* monoclinic Cu₃PSe₃S in Cm: r²SCAN (remark: signs depend on the cell's orientation) piezoelectric charge coefficient d31 -0.1 pC/N, piezoelectric charge coefficient d32 -0.3 pC/N, piezoelectric charge coefficient d33 0.8 pC/N, piezoelectric charge coefficient d35 0.1 pC/N
* Cd4ZnSe5 in R3m: r2SCAN+rVV10 and r2SCAN (remark: signs depend on the cell's orientation) piezoelectric charge coefficient d15 -6.8 pC/N, piezoelectric charge coefficient d22 -2.3 pC/N, piezoelectric charge coefficient d31 -2.4 pC/N, piezoelectric charge coefficient d33 4.2 pC/N